DFT results

Crystal, Symmetry, Method, Average volume per atom [Å^3/atom]
PdBaO2, R-3, r2SCAN, 19.7
NbSbSe4, C2/c, r²SCAN+rVV10, 25.7